First-principles data

[r2SCAN+rVV10] SiCl4 on the clean rutile TiO2(110) surface, coverage 0.87 per nm², reacted: split into SiCl3 (on O and Ti) and Cl (on Ti), 1 Si-Cl bond opened (remark: not checked against measurements; depends on the slab's thickness; other products may be lower): reactive adsorption energy from the gas (negative if exothermic) = -2.05 eV